{"formula": "Mn1 O8 Sc2 Te1", "sg": "Cmmm", "xc": "r2SCAN+U", "one-dimensional rms displacement of Mn atoms at 0 K [Å]": 0.035, "one-dimensional rms displacement of Sc atoms at 0 K [Å]": 0.040, "one-dimensional rms displacement of Te atoms at 0 K [Å]": 0.027, "one-dimensional rms displacement of O atoms at 0 K [Å]": 0.054}
{"formula": "Cs1 F4 V1", "sg": "P2/c", "xc": "r2SCAN+U", "one-dimensional rms displacement of Cs atoms at 0 K [Å]": 0.047, "one-dimensional rms displacement of V atoms at 0 K [Å]": 0.040, "one-dimensional rms displacement of F atoms at 0 K [Å]": 0.069}
{"formula": "olivine-type Mg₂GeSe₄", "xc": "DFT-r2SCAN", "one-dimensional rms displacement of Mg atoms at 0 K [Å]": 0.063, "one-dimensional rms displacement of Ge atoms at 0 K [Å]": 0.041, "one-dimensional rms displacement of Se atoms at 0 K [Å]": 0.044}
{"formula": "Nd2SiO4Se", "sg": "Pbcm", "xc": "DFT-r2SCAN", "one-dimensional rms displacement of Nd atoms at 0 K [Å]": 0.033, "one-dimensional rms displacement of Si atoms at 0 K [Å]": 0.040, "one-dimensional rms displacement of O atoms at 0 K [Å]": 0.054, "one-dimensional rms displacement of Se atoms at 0 K [Å]": 0.044}
{"formula": "Cr2 O6 Sr3", "sg": "I4/mmm", "xc": "r2SCAN+U", "one-dimensional rms displacement of Sr atoms at 0 K [Å]": 0.039, "one-dimensional rms displacement of Cr atoms at 0 K [Å]": 0.036, "one-dimensional rms displacement of O atoms at 0 K [Å]": 0.060}
{"formula": "niobium tetrachloride (NbCl₄)", "sg": "C2/m", "xc": "r2SCAN+rVV10", "one-dimensional rms displacement of Nb atoms at 0 K [Å]": 0.041, "one-dimensional rms displacement of Cl atoms at 0 K [Å]": 0.060}
{"formula": "cubic K₂Sn₂O₃", "xc": "DFT-r2SCAN", "one-dimensional rms displacement of K atoms at 0 K [Å]": 0.061, "one-dimensional rms displacement of Sn atoms at 0 K [Å]": 0.038, "one-dimensional rms displacement of O atoms at 0 K [Å]": 0.072}
{"formula": "Ca2 Ga1 Ir1 O6", "sg": "P2₁/c", "xc": "DFT-r2SCAN", "one-dimensional rms displacement of Ca atoms at 0 K [Å]": 0.048, "one-dimensional rms displacement of Ga atoms at 0 K [Å]": 0.036, "one-dimensional rms displacement of Ir atoms at 0 K [Å]": 0.025, "one-dimensional rms displacement of O atoms at 0 K [Å]": 0.056}